{"formula": "shorted Hf0.5Zr0.5O2 FeCAP (Pca21 phase, (001) orientation) with RuAl(110) on both sides", "case": "10 cation planes thick, ordered alloy, CsCl-type RuAl strained to fit the film, abrupt single-domain model, polarization counted from cubic fluorite, at the interface that the polarization points away from", "xc": "r2SCAN+rVV10", "remark": "not checked against measurements", "areal density of contacts from the film's O to the electrode's Al [per nm²]": 7.6, "shortest length of contacts from the film's O to the electrode's Al [Å]": 1.83, "mean length of contacts from the film's O to the electrode's Al [Å]": 1.86, "areal density of contacts from the film's O to the electrode's Ru [per nm²]": 11.4, "shortest length of contacts from the film's O to the electrode's Ru [Å]": 2.14, "mean length of contacts from the film's O to the electrode's Ru [Å]": 2.22}